Computed values

PBEsol predicts that amorphous Al8Mo3 (melt-quenched) (remark: a learned potential made the glass) has a closest Mo···Mo contact of 2.38 angstrom, a d_min(Mo–Al) of 2.45 angstrom and a closest Al···Al contact of 2.45 angstrom.
PBEsol predicts that randomly placed Mo atoms on Ta sites in Ta2N [P-3m1] (12.1 per 100 lattice sites, or 18% of the Ta sites) (remark: a cell changed shape, which a film might not allow) has a d_min(Mo–Mo) of 2.73 angstrom, a minimum Mo–N nearest-neighbor distance of 2.12 angstrom, a minimum Mo–Ta nearest-neighbor distance of 2.74 angstrom, a d_min(N–N) of 2.83 angstrom, a minimum N–Ta nearest-neighbor distance of 2.10 angstrom and a d_min(Ta–Ta) of 2.81 angstrom.